Simulation summary

MgInS2I (P2/m); PBE+rVV10L; directionally averaged hole effective mass (harmonic mean) 0.489 m0
Ag5CuSn2 (Pm), -3.6% uniaxial strain along [001]; GGA-PBE; mean atomic volume 18 A^3/atom
CdPbO2 (P4mm); rSCAN (remark: doubtful: it includes the strain energy of another functional's geometry); enthalpy of formation -1.1 eV/atom
LaScTa2S8 (Cm); HSE06+D3(BJ); calculated bandgap energy 1.5 eV
cubic La2O3; GGA-PBE; enthalpy of formation -3.4 eV/atom [experimental value: La2O3 (A-type hexagonal, P-3m1): formation enthalpy -1793.7 kJ/mol]
zinc-blende CdS (F-43m), +0.75% uniaxial strain along [111]; GGA-PBE; unit cell dimension a 5.922 Å; calculated density 4.620 g/cc; average nearest-neighbor distance 2.563 Å; shortest Cd–neighbor distance in the first coordination shell 2.563 Å; first-shell Cd bond distance (max.) 2.567 Å; mean ε_trans -0.218 % [experimental value: unstrained CdS (cubic, F-43m): density 4.82 g/cm³; unstrained CdS (zincblende, F-43m): a = 5.82 Å (synthetic)]
FeBiCl (Pmn21); GGA-PBEsol; enthalpy of formation -0.1 eV/atom
Sr2ZrRuO6 (I4/m); r²SCAN; DOS within ~0.2 eV of E_F 0.256 states/eV per atom; spin polarization near the Fermi level -100 %; maximum spin magnetic moment on a single atom 1.458 μB